Computed values

Compound	System	Functional	Remark	Result
TiO2 anatase	(001) film clamped to the lattice of SrRuO3, space group P41212	r2SCAN+rVV10	not checked against measurements	strain energy relative to the stress-free cell 79.5 meV per formula unit; mean in-plane stress (positive if tensile) 9.1 GPa; imposed biaxial strain (positive if tensile) 3.57 %
perovskite-type SrTiO3 in which zirconium replaces 1 of the titanium atoms in 4 formula units	(001) film clamped to the lattice of SrMoO3, space group P1	LDA	not checked against measurements; for one orientation of the dopants	strain energy relative to the stress-free cell 6.2 meV per formula unit; mean in-plane stress (positive if tensile) 1.8 GPa; imposed biaxial strain (positive if tensile) 0.28 %
perovskite phase of BaTiO3	(001) film at +3% biaxial strain, space group Amm2	LDA	not checked against measurements	strain energy relative to the stress-free cell 57.2 meV per formula unit; mean in-plane stress (positive if tensile) 4.7 GPa
anatase TiO2	(001) film at +1% biaxial strain, space group I41/amd	PBEsol	not checked against measurements	strain energy relative to the stress-free cell 5.9 meV per formula unit; mean in-plane stress (positive if tensile) 2.9 GPa
RP Sr5Ti4O13	(001) film clamped to the lattice of SrRuO3, space group C2/c	LDA	not checked against measurements	strain energy relative to the stress-free cell 9.5 meV per formula unit; mean in-plane stress (positive if tensile) 1.2 GPa; imposed biaxial strain (positive if tensile) 0.43 %
perovskite PbTiO3	(001) film at +3% biaxial strain, space group Pmc21	r2SCAN+rVV10	not checked against measurements; functionals give different space groups	strain energy relative to the stress-free cell 79.8 meV per formula unit; mean in-plane stress (positive if tensile) 3.6 GPa
perovskite SrTiO3	(111) film clamped to the lattice of SrVO3, space group P-1	r2SCAN+rVV10	not checked against measurements	strain energy relative to the stress-free cell 56.7 meV per formula unit; mean in-plane stress (positive if tensile) -8.0 GPa; imposed biaxial strain (positive if tensile) -2.03 %
rutile-structured TiO2 with 2 scandium substituted for titanium and 1 missing oxygen atom per 8 formula units	lowest arrangement found, (101) film clamped to the lattice of IrO2, space group P1	r2SCAN+rVV10	not checked against measurements	strain energy relative to the stress-free cell 35.8 meV per formula unit; mean in-plane stress (positive if tensile) -7.5 GPa; strain imposed on the film's plane through the basal lattice constant (positive if tensile) -3.52 %; strain imposed on the film's plane through lattice constant c (positive if tensile) 3.47 %